First-principles data

Q: What does r²SCAN shifted to the HSE06 gap give for Bi5Ru2O12 (C2/m, no. 12)?
A: The long-wavelength index of refraction is 2.88, the high-frequency relative permittivity is 8.29, the refractive index at 589 nm is 3.74, the birefringence in the long-wavelength limit is 0.333, the birefringence at 589 nm is 1.592 and the absorption threshold for vertical transitions at α = 1 μm⁻¹ is 1.74 eV.

Q: What does r2SCAN give for BaInOsO6 (P312)?
A: The mean atomic volume is 16 A^3/atom.

Q: What does r²SCAN+rVV10 give for SrSn3S4 (Pm, no. 6)?
A: The formation energy relative to the convex hull is 32 meV atom⁻¹, the E_coh is 4.07 eV atom⁻¹, the calculated density is 4.77 g/cm³ and the spin-orbit-corrected formation energy per atom is -0.977 eV atom⁻¹.

Task: estimate the r2SCAN result for UCo4Sn (F-43m, no. 216).
Answer: magnetic moment at the U site -2.06 Bohr magnetons, magnetic moment at the Co site 1.71 Bohr magnetons and magnetic moment at the Sn site 0.09 Bohr magnetons

Q: What does r2SCAN give for ZrCoAs (Pnma, no. 62)?
A: The (ρλ)_max (worst transport axis) is 138 ×10⁻¹⁶ Ω m².

Q: What does r²SCAN shifted to the HSE06 gap give for Ba3Y2O6 (I4/mmm, no. 139)?
A: The long-wavelength index of refraction is 1.92, the high-frequency relative permittivity is 3.68, the refractive index at 589 nm is 1.96, the birefringence in the long-wavelength limit is 0.077, the birefringence at 589 nm is 0.087 and the constringence is 34.

Q: What does r²SCAN+U give for TlNiRu2O8 (C2/m, no. 12)?
A: The Fermi-level DOS projected onto Tl 6s orbitals (per eV per Tl atom) is 0.060, the Fermi-level DOS projected onto Tl 6p orbitals (per eV per Tl atom) is 0.049, the Fermi-level DOS projected onto Ni 3d orbitals (per eV per Ni atom) is 0.14, the Fermi-level DOS projected onto Ru 4d orbitals (per eV per Ru atom) is 0.61 and the Fermi-level DOS projected onto O 2p orbitals (per eV per O atom) is 0.24.

Q: What does r2SCAN give for WFe2Zn (Fm-3m)?
A: The imaginary part of the interband dielectric function at 3 eV is 26 and the imaginary part of the interband dielectric function at 5 eV is 7.8.

Task: estimate the r²SCAN+rVV10 result for MgIn5Te8 (C2).
Answer: N(EF) 0.28 per eV per atom

Q: What does r²SCAN+rVV10 give for CH3ClN4O4 (P21/c)?
A: The electron band mass is 23.00 m_e.

Task: estimate the r²SCAN+U result for CaAg2PuCl8 (P2/m, no. 10).
Answer: EFG Vzz (Ag) 4.40 ×10²¹ V/m², silver electric field gradient (EFG) asymmetry parameter 0.20, EFG Vzz (Ca) -2.79 ×10²¹ V/m², calcium electric field gradient (EFG) asymmetry parameter 0.58, absolute value of the nuclear quadrupole coupling constant of calcium 2.75 MHz and highest NQR transition frequency for Ca 0.568 MHz

Q: What does r²SCAN+rVV10 give for La6InSb2Te3 (C2/m, no. 12)?
A: The (ρλ)_max (worst transport axis) is 51.9 ×10⁻¹⁶ Ω m².

Q: What does r²SCAN+U give for Sr4Ti3MoO12 (C2/m, no. 12)?
A: The formation energy relative to the convex hull is 7 meV atom⁻¹ and the calculated density is 5.32 g/cm³.

Task: estimate the r²SCAN+U+rVV10 result for LiTl2VCl5 (Cmc2_1, no. 36).
Answer: thallium 6s occupation number per atom 1.9, thallium 6s band centre (filled states only, valence band top at zero) -4.27 eV, thallium 6p occupation number per atom 0.8, vanadium 3d occupation number per atom 3.6, vanadium 3d band centre (filled states only, valence band top at zero) -1.03 eV and chlorine 3p occupation number per atom 5.5

Q: What does r2SCAN give for LiHgGaF6 (P-31c, no. 163)?
A: The EFG Vzz (Li) is -0.013 ×10²¹ V/m², the lithium electric field gradient (EFG) asymmetry parameter is 0.00, the absolute value of the nuclear quadrupole coupling constant of lithium is 0.013 MHz, the highest NQR transition frequency for Li is 0.006 MHz, the EFG Vzz (Ga) is 0.82 ×10²¹ V/m² and the gallium electric field gradient (EFG) asymmetry parameter is 0.00.

Task: estimate the r2SCAN result for Hf6PtSn (Pm-3).
Answer: mean atomic volume 20 A^3/atom